With transition-state theory on r2SCAN+rVV10, we obtain for tris(cyclopentadienyl)lanthanum adsorbed on a full inhibitor layer of (dimethylamino)trimethylsilane (bound by SiMe3(NMe2) + H* → SiC3H9* + C2H7N; 2.5 per nm²) on amorphous HfO2 surface with an OH density of 6.7 nm⁻² (in-plane cell area 1.19 nm², pressure of the gas 10 Pa) (remark: not checked against measurements; one patch of a glass that a learned potential made; with estimated vibrations) a log10 of the equilibrium fractional coverage of the molecular (non-dissociated) precursor state at 250 °C, ignoring its reactions of -3.6.